Calculated properties

transition-state theory on PBEsol gives an isolated Cu adatom on Cu(100) with 0.25 ML of Co substituted into the surface layer (remark: not checked against measurements; the added element's arrangement is assumed) a rate per path of hopping in the easiest direction (25 °C) of 2.6 s⁻¹, a rate per path of hopping in the easiest direction (100 °C) of 730 s⁻¹, a rate per path of hopping in the easiest direction (250 °C) of 440000 s⁻¹ and a rate per path of hopping in the easiest direction (400 °C) of 1.5e+07 s⁻¹.
ωB97M-V//r2SCAN+rVV10 gives AlMe3 adsorbed on amorphous SiO2 with 4.1 OH per nm² (coverage 0.69 per nm², intact) (remark: the same calculation in r2SCAN+rVV10 missed its lab check; one small patch, and a learned potential made the glass; the surface is metastable, as it has a lower form; at best metastable, as a reacted form is lower in r2SCAN+rVV10) an adsorption energy (against half a free Al2Me6 molecule) of -0.60 eV.